DFT results

methylated amorphous SiO2 (a model of SiOCH), with 2.8 Si-CH3 and 1.4 OH per nm², H2 adsorbed on a full inhibitor layer of pivalic acid (bound by tBuCOOH + OH* → C5H9O2* + H2O; 0.7 per nm²), 1.45 nm² cell by ωB97M-V//r²SCAN+rVV10 (remark: r2SCAN+rVV10 missed its lab check on layers' densities and losses; one patch of a glass that a learned potential made; the slab may have a lower form) → adsorption energy of the intact molecule, negative when bound -0.10 eV
clean tungsten (110) surface, tris(dimethylamino)silane adsorbed, 1.13 nm² cell by RPBE//r²SCAN+rVV10 (remark: not checked against measurements) → adsorption energy of the intact molecule, negative when bound 0.70 eV